[ωB97X-D3(BJ)] gaseous WFCl3⁻, quartet, anion of: trichlorofluorotungsten: W-F distance = 1.923 Å, W-Cl distance (center to ligand) = 2.368 Å, smallest Cl-W-Cl angle = 91 degrees, largest Cl-W-Cl angle = 178 degrees, smallest Cl-W-F angle = 89 degrees, largest Cl-W-F angle = 180 degrees